We ran PET-MAD-S 1.6 (machine-learned potential) on a neutral C interstitial in B20 NiSi [P213] (32-atom cell, Si-rich) and found that its formation energy is 2.94 eV.
We ran DFT (LDA) on a (111)-oriented slab of ScPt3 (thickness: approx. 9 Å) and found that its electron work function is 5.22 eV.
When greenockite (CdS) is calculated with DFT (PBE), the theoretical energy gap is 1.11 eV. As measured, it has a band gap of 2.5 eV (298 K).
When MnNiCl2Br2 [C2/m] is calculated with r2SCAN+rVV10, the net magnetization is 1.17 Bohr magnetons per atom.
When TaVN [P4/nmm] is calculated with DFT (PBE) (remark: without LO-TO splitting), the maximum zone-center phonon frequency (no LO-TO splitting) is 536 1/cm.
When the (010) surface of SnSiO4 [P21212] (9.8 Å film) is calculated with PBE0@PBE, the theoretical minimum direct energy gap is 4.474 eV.
We ran DFT (LDA) on MnFe(110) surface [Pm-3m] (film 7.8 angstroms in thickness) (remark: doubtful) and found that its E_surf is 2.98 J/m^2.
When PrCoMnSi2(100) surface [I-4m2] (film 4.0 angstroms in thickness) is calculated with PET-OMat-S (machine-learned potential), the E_surf is 1.59 J/m^2.
When WVO4(010) surface [Cmmm] (film 6.7 angstroms in thickness) is calculated with DFT (PBE), the average DOS within approximately ±0.2 eV of the Fermi level is 0.605 states/eV per atom.
We ran SevenNet-0 (machine-learned potential) on Se substituting for Sb in SrHfSb2 [R-3m] (1 in 14) and found that its energy of substitution is -1.51 eV.
We ran DFT (PBE) on a neutral C vacancy defect (Vac_{C}) (6-fold site) in rhombohedral Al4C3 (calculated in a cell of 49 atoms) and found that its average outward breathing displacement of the defect's nearest neighbours is 0.040 angstrom and its maximum atomic displacement in the host lattice is 0.084 angstrom.
When a neutral O vacancy defect (Vac_{O}) (site 1 of 3) in HfTi3O8 [Immm] (calculated in a cell of 36 atoms) is calculated with DFT (PBEsol), the average outward breathing displacement of the defect's nearest neighbours is 0.277 angstrom and the maximum atomic displacement in the host lattice is 0.320 angstrom.
When a sheet of GeSb2Se2Te2 [R3m] (1 layer) is calculated with rev-vdW-DF2, the theoretical minimum direct energy gap is 0.565 eV.
When TiNiAl4(010) surface [Amm2] (film 5.9 angstroms in thickness) is calculated with DFT (PBEsol), the mean distance to the closest neighbouring atom is 2.550 angstrom, the distance between the top and bottom atomic planes of the slab is 4.307 angstrom and the minimum distance between any two atoms is 2.381 angstrom.
We ran GFN1-xTB (tight binding) on Si4Ge3Sn [Cm] and found that its average DOS within approximately ±0.4 eV of the Fermi level is 0.115 states/eV per atom.
When NaSnN(11-20) surface [P63mc] (film 5.0 angstroms in thickness) is calculated with r2SCAN+D3(BJ), the VBM depth below vacuum is 3.83 eV.
We ran DFT (r2SCAN) on Mg4Sb2O(001) surface [I4/mmm] (film 21.6 angstroms in thickness) and found that its theoretical energy gap is 0.15 eV.
We ran DFT (LDA) on ReO3-type AlF3 and found that its theoretical largest energy gap near the Fermi level is 7.129 eV and its theoretical energy gap between occupied and unoccupied states is 7.129 eV. As measured, AlF3 (R-3c) has a band gap of 11.0 eV (approximate value).
When a 2D sheet of Mo2SeTe3 is calculated with DFT (PBEsol), the a-axis lattice constant is 3.347 angstrom, the lattice constant b is 6.145 angstrom, the mean distance to the closest neighbouring atom is 2.660 angstrom, the distance between the outermost atomic planes is 4.116 angstrom and the mean Mo–neighbor distance (8 nearest neighbors) is 2.731 angstrom.
When β-Y2Si2O7 [C2/m] is calculated with DFT (PBE), the theoretical energy gap is 5.01 eV.
When an I substitutional on Se (I_{Se}) in WMo3Se2Te6 [P-6m2] (substituted fraction x = 1/6) is calculated with rev-vdW-DF2 (remark: doubtful: the moment doesn't fit the electron count, so bands are partly filled on this k-mesh), the total spin moment ms of the cell is 0.619 μ_B and the maximum site-projected spin moment is 0.135 μ_B.
We ran PBE+D3(BJ) on a 2D sheet of Bi2SSeTe [R3m] (1 layer thick) and found that its cleaving energy is 0.43 J/m^2.
We ran DFT (PBE) on Zr2CN(10-10) surface [P-3m1] (film 5.6 angstroms in thickness) and found that its average DOS within approximately ±0.2 eV of the Fermi level is 0.816 states/eV per atom.
When fcc Al(111) surface (film 9.3 angstroms in thickness) is calculated with DFT (PBE), the mean distance to the closest neighbouring atom is 2.847 angstrom, the distance between the top and bottom atomic planes of the slab is 7.004 angstrom and the minimum distance between any two atoms is 2.842 angstrom.